crystal, symmetry, system, theory, remark, result
rhombohedral MgSnN2 (magnesium tin nitride), "R3m, rhombohedral", "(11-20) surface plane, 8.4 Å slab", DFT-PBE, -, ionization potential 4.69 eV
GeSi3, P3m1, "neutral Si vacancy (next to 4 Si), 72-atom cell, Si-rich", DFT-r2SCAN, doubtful, E_f 2.81 eV